Calculated properties

| formula | system | theory | remark | shortest bond length Ga-O [Å] | longest bond length Ga-O [Å] | bond length Ga-O (to the adsorbate) [Å] |
|---|---|---|---|---|---|---|
| bare β-Ga2O3(010) | surface Ga atom (bonded to 3 O, and to O of the adsorbate; level with the adsorbate-free surface's top heavy atom) beside the adsorbed product of the step H2O → OH* + H* (H2O dissociates at a bond to H), coverage 0.73 per nm² | r2SCAN+rVV10 | the surface is metastable, as it has a lower form; the product may have lower forms | 1.77 | 1.87 | 2.01 |